Simulation summary

crystal	space group	case	functional	remark	result
MgCu2S2	R-3m	-	PET-OMAD-S (machine-learned potential)	-	cell volume per atom 15 Å3/atom
CrB-type zirconium monosilicide	-	-	PET-OMat-S (machine-learned potential)	without LO-TO splitting	ω_max(Γ) 385 1/cm
Ca3MgO4	Cmmm	[001] axis strained uniaxially by -0.8%	r²SCAN+D3(BJ)	without LO-TO splitting	ω_max(Γ) 548 1/cm
In4AlAsN2Sb2	Cm	-	PET-OMat-S (machine-learned potential)	-	cell volume per atom 24 Å3/atom
CsSr2F5	I4/mmm	-	WC	-	cell volume per atom 20 Å3/atom
SrIn2SnO6	R-3	-	PBEsol	-	G_Hill 48.46 GPa; Hill-averaged Young's modulus 123.9 GPa; C11 226.3 GPa; C12 85.07 GPa; C13 39.80 GPa; C33 117.0 GPa
Sc2InAlN4	P3m1	-	PBEsol	-	heat of formation -1.2 eV per atom
In2Al2N3P	Pmm2	-	PBEsol	-	mean density of states in a window of roughly ±0.2 eV centred on EF 0.019 states/eV per atom